First-principles data

| Compound | Space group | System | Method | Calculated VBM–CBM gap [eV] |
|---|---|---|---|---|
| Sc6In2N | Fm-3m | (111) surface, 20.6 Å film | DFT-HSE06 | 0.00 |